DFT results

compound	symmetry	case	theory	result
SrInB$_2$O$_6$	R-3, #148	Pb-for-In substitution (PbIn), 1 in 4	PBEsol	electronic density of states near the Fermi level (within about 0.4 eV) 0.426 states/eV per atom
magnesium cadmium mercury telluride Mg$_3$Cd$_2$HgTe$_6$	P3m1, #156	neutral Cd-on-Hg antisite defect (CdHg), 48-atom cell	HSE06	calculated largest E$_g$ near the Fermi energy 1.521 eV; calculated energy gap between occupied and unoccupied states 1.521 eV